Calculated properties

compound  system  functional  remark  result
reaction Mo((CH3)3CN)2(N(CH3)2)2* → Mo(CH3C(CH2)(CH3)N)((CH3)3CN)(N(CH3)2)2* + H* on Mo(110) precovered with 9.1 O per nm²  A = 1.75 nm²  harmonic transition-state theory on optB88-vdW//rev-vdW-DF2  the same calculation in rev-vdW-DF2 missed its lab check on clean surfaces' barriers; may be too fast, as any rise to the separated fragments isn't counted  log10 of the reaction probability per collision from the gas (300 °C, if the layer doesn't block it) 0.0
the reaction BH3* → BH2* + H* on Ru(0001) precovered with 11.8 F per nm²  1.02 nm² cell  harmonic transition-state theory on r2SCAN+rVV10//rev-vdW-DF2  the same calculation in rev-vdW-DF2 missed its lab check on clean surfaces' barriers; the barrier may be too high, as the path starts above the reactants' lowest state; any barrier to entering the layer is left out  log10 of the reaction probability per collision from the gas (300 °C, if the layer doesn't block it) 0.0
ZnCl2(ads) → ZnCl(ads) + Cl(ads) on Rh(111) at a Zn precoverage of 11.9 nm⁻²  A = 1.01 nm²  harmonic transition-state theory on RPBE//rev-vdW-DF2  the surface itself rearranges  log10 of the reaction probability per collision from the gas (300 °C) 0.0